First-principles data

r2SCAN+rVV10 gives Ba2TiS4 (space group Pnma, no. 62) a density of 3.92 g/cm³, an energy above competing phases of -5 meV/atom and a cohesive energy of 5.24 eV/atom.
r²SCAN gives Gd3InO6 (space group Ia-3, no. 206) a density of 7.50 g/cm³, an energy above competing phases of 43 meV/atom and a cohesive energy of 6.36 eV/atom.
As measured, CsCaCl3 (Pm-3m) has a density of 2.9 g/cm³. r2SCAN+rVV10 predicts that cubic perovskite CsCaCl3 (space group Pm-3m) has a density of 3.00 g/cm³, an energy above competing phases of -19 meV/atom and a cohesive energy of 4.08 eV/atom.
r²SCAN gives BaSr5O6 (space group C2/m) a density of 5.20 g/cm³, an energy above competing phases of 16 meV/atom and a cohesive energy of 5.26 eV/atom.
r²SCAN predicts that La12Ni6Zn (space group Im-3) has a density of 6.61 g/cm³, an energy above competing phases of -2 meV/atom, a cohesive energy of 4.26 eV/atom and a states at Fermi level of 0.90 per eV per atom.
r²SCAN predicts that InNbS2 (space group P-6m2) has a density of 5.41 g/cm³, an energy above competing phases of -17 meV/atom and a states at Fermi level of 0.38 per eV per atom.
r²SCAN gives LiAgF3 (space group Cmmm, no. 65) a density of 4.68 g/cm³, an energy above competing phases of 54 meV/atom and a cohesive energy of 3.41 eV/atom.
r2SCAN+rVV10 gives Cs3Sb2Br9 (space group P-3m1, no. 164) a density of 4.41 g/cm³, an energy above competing phases of -34 meV/atom and a cohesive energy of 2.87 eV/atom.